Computed values

tetragonal B1 C2 Sc2(110) surface (I4/mmm, no. 139) was studied in r²SCAN, where its work function equals 3.22 eV.
Within r2SCAN+rVV10, tetragonal Sb1 Te3(103) surface (P4/mmm, no. 123) is found to have a work function of 4.68 eV.
tetragonal Hf5 Sc1 Si4(201) surface (P4/m, no. 83) was studied in r²SCAN, where its work function equals 4.18 eV.
Within r²SCAN, the (310) surface of La2GdSi2 (P4/mbm) is found to have a work function of 3.11 eV.
monoclinic C3 Ta4(201) surface (C2/m, no. 12) was studied in r²SCAN, where its work function equals 3.74 eV.
orthorhombic B4 Mn2 Mo1(015) surface (Immm, no. 71) was studied in r²SCAN, where its work function equals 4.55 eV.
monoclinic Cu3 Pd4(31-1) surface (C2/m, no. 12) was studied in r²SCAN, where its work function equals 5.05 eV.
Within r²SCAN, the (110) surface of Y2Rh3Ga9 (Cmcm) is found to have a work function of 4.51 eV.